Computed values

With RPBE//rev-vdW-DF2, we obtain for the reaction IrCp(CO)2* + O* → Ir(cyclo[CCHCHCHCH])(CO)2* + OH* on Ir(100) (remark: this method puts whole depositions too far uphill; an adsorbate's ring lies on the surface, and has nearly left its metal) a ΔE_rxn (species adsorbed separately) of -0.63 eV. With optB88-vdW//rev-vdW-DF2, we obtain for splitting of RuO3(OH)* into RuO3* + OH* on the mixed aluminum/ruthenium-terminated RuAl(110) surface (remark: this method puts whole depositions too far uphill) a ΔE_rxn (species adsorbed separately) of -0.11 eV.